DFT results

A sheet of CdCl2 was studied in r2SCAN (remark: doubtful), where its reciprocal of the direction-averaged inverse hole effective mass equals 1.124 m_0.

Within GFN1-xTB (tight binding), SnSi₄C₅ (R3m, #160) (-0.5% (0001) biaxial strain) is found to have a reciprocal of the direction-averaged inverse hole effective mass of 1.154 m_0, an elastic strain energy of 0.911 meV per atom and an average in-plane stress (σxx + σyy)/2 (tensile > 0) of -2.510 GPa.

Pb₂SnCd₂Se₅ (R3m, #160) was studied in PW91, where its reciprocal of the direction-averaged inverse hole effective mass equals 0.408 m_0.

Within r2SCAN, BaSrHfZrO6 (Pmmm) (-0.5% uniaxial strain along [001]) (remark: doubtful) is found to have a reciprocal of the direction-averaged inverse hole effective mass of 1.292 m_0.

SrGeCO (P3m1, #156) was studied in PBEsol, where its reciprocal of the direction-averaged inverse hole effective mass equals 1.741 m_0.

Al8Se5S3 (P3m1) (on the lattice of Ga8Se5S3) was studied in r²SCAN+D3(BJ), where its reciprocal of the direction-averaged inverse hole effective mass equals 0.518 m_0.

TiZrO4 (R-3m) (at 6 GPa) was studied in LAK, where its reciprocal of the direction-averaged inverse hole effective mass equals 0.655 m_0.

RbKH₄N₂ (Pm, #6) was studied in r2SCAN (remark: doubtful), where its reciprocal of the direction-averaged inverse hole effective mass equals 1.559 m_0.

BiBr (C2/m, #12) was studied in LDA (remark: doubtful: the gap is so narrow that the bands may be inverted), where its reciprocal of the direction-averaged inverse hole effective mass equals 0.310 m_0.

Within PW91, cubic LaAlO3 (Pm-3m) (+2.4% biaxial strain in the (001) plane) (remark: doubtful) is found to have a reciprocal of the direction-averaged inverse hole effective mass of 0.922 m_0.

TaVO₅ (P2₁/m, #11) (applied [100]–[010] shear of +2.25%) was studied in SCAN, where its reciprocal of the direction-averaged inverse hole effective mass equals 2.575 m_0.

InGa₂AlSb₄ (Pmm2, #25) was studied in PW91 (remark: doubtful: the gap is so narrow that the bands may be inverted), where its reciprocal of the direction-averaged inverse hole effective mass equals 0.043 m_0.

BaCdOSe (Pm, #6) (same cell size and shape as BaHgOSe) was studied in PBE, where its reciprocal of the direction-averaged inverse hole effective mass equals 0.489 m_0.

CdZn₃O₄ (Cm, #8) (under uniaxial strain of +2% in the [100] direction) was studied in PBE (remark: doubtful: the gap is so narrow that the bands may be inverted), where its reciprocal of the direction-averaged inverse hole effective mass equals 0.221 m_0.

NaH₆TeO₆F (R3, #146) (under uniaxial strain of -1.6% in the [0001] direction) was studied in PBEsol (remark: doubtful), where its reciprocal of the direction-averaged inverse hole effective mass equals 5.197 m_0.

Within PBE, orthorhombic tridymite (SiO₂) (C222₁, #20) (under uniaxial strain of -0.5% in the [100] direction) (remark: doubtful) is found to have a reciprocal of the direction-averaged inverse hole effective mass of 2.432 m_0.

Cd₃Mg₄S₄Se₃ (R3m, #160) (-1.2% (11-20) biaxial strain) was studied in LDA, where its reciprocal of the direction-averaged inverse hole effective mass equals 0.446 m_0.

Within r2SCAN, Fe₂Se₃O₉ (P6₃/m, #176) (under uniaxial strain of +1.5% in the [0001] direction) (remark: not the ground state; doubtful) is found to have a reciprocal of the direction-averaged inverse hole effective mass of 3.295 m_0.

BaSrTi2O6 (P4/mmm) (+3% biaxial strain in the (001) plane, other dimensions held) was studied in PBE (remark: doubtful), where its reciprocal of the direction-averaged inverse hole effective mass equals 1.224 m_0.

PbSb₂O₆ (R-3m, #166) was studied in PBE (remark: doubtful), where its reciprocal of the direction-averaged inverse hole effective mass equals 2.716 m_0.

RbCaHfNbO₆ (F-43m, #216) (same cell size and shape as KCaHfNbO₆) was studied in LDA (remark: doubtful), where its reciprocal of the direction-averaged inverse hole effective mass equals 1.305 m_0.

In₃GaO₆ (R3, #146) was studied in r2SCAN (remark: doubtful), where its reciprocal of the direction-averaged inverse hole effective mass equals 1.721 m_0.

HfZrGe₂O₈ (Amm2, #38) (same cell size and shape as HfZrTi₂O₈) was studied in r2SCAN (remark: doubtful), where its reciprocal of the direction-averaged inverse hole effective mass equals 1.877 m_0.

Nb₂O₅ (Pbam, #55) (+1% uniaxial deformation along [010], cell otherwise fixed) was studied in PBEsol (remark: doubtful: two programs disagree under PBEsol), where its reciprocal of the direction-averaged inverse hole effective mass equals 4.406 m_0.